Simulation summary

[GGA-PBEsol] Cd2 Se1 Te1 (I-42d, no. 122), at a pressure of 1 GPa (remark: without LO-TO splitting): highest optical phonon frequency at Γ = 189 cm-1
[r2SCAN+D3(BJ)] Ti2TaS5Se (P3m1), at 6 GPa (remark: without LO-TO splitting): highest optical phonon frequency at Γ = 434 cm-1
[MACE-MPA-0 (machine-learned potential)] Mg1 Rh1 Zr2 (P4mm, no. 99), at a pressure of 4.5 GPa (remark: without LO-TO splitting): highest optical phonon frequency at Γ = 259 cm-1
[HSE] Ge7 Si1 (P-4m2, no. 115), at a pressure of 4 GPa (remark: without LO-TO splitting): highest optical phonon frequency at Γ = 423 cm-1
[PET-MAD-S 1.6 (machine-learned potential)] I5 Na4 Tl1 (Immm, no. 71) (remark: without LO-TO splitting): highest optical phonon frequency at Γ = 156 cm-1
[PBEsol+D3(BJ)] CsNO2 (Cm) (remark: without LO-TO splitting): highest optical phonon frequency at Γ = 1298 cm-1
[GGA-PBEsol] Ga1 In1 P1 Sb1 (R3m, no. 160) (remark: without LO-TO splitting): highest optical phonon frequency at Γ = 318 cm-1
[GGA-PBEsol] BaFe2PAs (I4mm), +1.5% uniaxial strain along [100], other dimensions held (remark: without LO-TO splitting): highest optical phonon frequency at Γ = 418 cm-1
[optPBE-vdW] Al1 Co1 Pt2 (P4/mmm, no. 123) (remark: without LO-TO splitting): highest optical phonon frequency at Γ = 250 cm-1
[SOGGA] Ag1 Mg1 Ni1 Sc1 (F-43m, no. 216) (remark: without LO-TO splitting): highest optical phonon frequency at Γ = 277 cm-1
[GGA-PBEsol] C1 Ge6 Si1 (P3m1, no. 156), -0.75% (0001) biaxial strain (remark: without LO-TO splitting): highest optical phonon frequency at Γ = 629 cm-1
[GGA-PBEsol] HfScAu8Zn2 (P-1) (remark: without LO-TO splitting): highest optical phonon frequency at Γ = 235 cm-1
[r²SCAN] Mn1 O4 Pt1 (I41md, no. 109) (remark: without LO-TO splitting): highest optical phonon frequency at Γ = 806 cm-1
[r²SCAN] CuAl (P4/mmm) (remark: without LO-TO splitting): highest optical phonon frequency at Γ = 269 cm-1
[GGA-PBEsol] Ge1 Hf1 O8 Si2 (Cmm2, no. 35), at a pressure of 4.5 GPa (remark: without LO-TO splitting): highest optical phonon frequency at Γ = 905 cm-1
[r2SCAN+D3(BJ)] platinum diselenide (R-3m, no. 166) (remark: without LO-TO splitting): highest optical phonon frequency at Γ = 231 cm-1